rMS-RPBEl predicts that Sr2AuP (space group R-3m) has a total energy with respect to the Fm3̄m structure of -13.62 meV atom⁻¹.